Simulation summary

* Ga4SnSb2Te (space group I-42m): HSEsol magnetic moment 0.00 μB per atom
* Hf3N4 (space group C2/m): DFT-r2SCAN ρ_calc 10.69 g cm⁻³, signed distance to the hull of all other phases (positive above) -86 meV/atom, cohesion energy 7.34 eV per atom; vs experimental value: Hf3N4 (cubic (c-Hf3N4), I-43d): density = 13.06 g/cm³
* ScNbO4 (space group C2/m): DFT-PBEsol Wulff-averaged surface energy 0.72 J m-2, fractional area of the dominant set of symmetry-equivalent faces on the Wulff polyhedron 42 %, Wulff shape flatness 1.04, Wulff shape elongation 1.24, sphericity of the equilibrium crystal shape 0.83, E_form (5 nm NP) -3.052 eV per atom
* Ba6Ti3Te2O18 (space group Cm): DFT-r2SCAN V/N 13.8 Å³ per atom
* Al8C3N4 (space group R-3m, #166): DFT-HSE06 magnetic moment 0.00 μB per atom
* Sc5Te4Se4 (space group C2/m): r2SCAN+rVV10 shear modulus of elasticity 21 GPa, tensile modulus 54 GPa
* chromium(III) tantalate (100) (space group I41md, #109): r2SCAN+rVV10 ionization potential (IP) 6.49 eV
* TaAlCl8 (space group C2/m, #12): r2SCAN+rVV10 bulk modulus B 11 GPa
* Nb2MoB2 (space group P4/mbm): DFT-r2SCAN V/N 12.2 Å³ per atom
* V2PdF12 (space group R-3, #148): r2SCAN+U+rVV10 computed bandgap 1.63 eV
* ZnCu2SiSe2S2 (space group C2, #5): an optimally tuned hybrid with spin-orbit coupling computed bandgap 2.28 eV
* In8CAs7S31F (space group P1): DFT-HSE06 computed E_g (direct) 2.96 eV
* Be3TeSe2 (space group P61, #169): r2SCAN+rVV10 formation energy -0.74 eV per atom
* NaGe10MoTe8Se4 (space group P3m1, #156): HSEsol V/N 24.9 Å³ per atom
* Tl4Nb4O13 (space group F-43m): DFT-r2SCAN bulk modulus B 143 GPa
* K2Ba2O3 (space group R-3m), (0001) surface: band alignment in G0W0 (on r2SCAN's bands) ionisation potential of the most stable crystal face from one-shot GW 2.51 eV, electron affinity from one-shot GW -1.76 eV
* OsCu8Si3Se12 (011) (space group P1, #1): DFT-r2SCAN (remark: may be polar) E_surf 0.36 J m-2
* SnCd2GeN4 (space group I-42m, #121): DFT-HSE06 computed bandgap 0.75 eV
* Ta3Ca2N6 (space group C2/m, #12): DFT-r2SCAN shear modulus of elasticity 124 GPa, tensile modulus 304 GPa
* Hg2Cd3O5HCl (space group C2/m, #12): G0W0 from r2SCAN computed G0W0 band gap 2.66 eV
* triiron aluminide (space group Fm-3m, #225): DFT-r2SCAN ρ_calc 6.67 g cm⁻³, signed distance to the hull of all other phases (positive above) 46 meV/atom, cohesion energy 4.54 eV per atom, total DOS at the Fermi energy 1.13 per eV per atom; vs experimental value: density = 6.7 g/cm³
* ThPbO4 (space group P21/c, #14): r2SCAN+rVV10 magnetic moment 0.00 μB per atom
* VAl38N39 (space group P31m, #157): DFT-r2SCAN V/N 10.5 Å³ per atom
* Sn2Ti4C3 (space group R-3m, #166): DFT-r2SCAN V/N 13.9 Å³ per atom
* Ga2Cu2Si3P4Se4 (space group P-4, #81): DFT-HSE06 formation energy -0.44 eV per atom
* PtBi4Tl2O8 (space group P-1, #2): HSE06+D3 computed bandgap 2.08 eV
* GdPb14NaS16 (space group I4/mmm, #139): DFT-HSE06 computed bandgap 0.87 eV
* PbPd2Sm (space group Pmma, #51): DFT-r2SCAN formation energy -0.73 eV per atom
* VCoO4 (space group Pnma, #62): r2SCAN+U magnetic moment 0.00 μB per atom
* Co2SiP (101) (space group P21/c, #14), without spin polarization: DFT-r2SCAN work function Φ 5.02 eV
* LiPd2Al (space group I4/mmm): r2SCAN+rVV10 ρ_calc 7.73 g cm⁻³, signed distance to the hull of all other phases (positive above) -43 meV/atom, cohesion energy 4.36 eV per atom, total DOS at the Fermi energy 0.26 per eV per atom
* alpha-distrontium divanadate: DFT-r2SCAN ρ_calc 4.04 g cm⁻³, signed distance to the hull of all other phases (positive above) -33 meV/atom, cohesion energy 6.02 eV per atom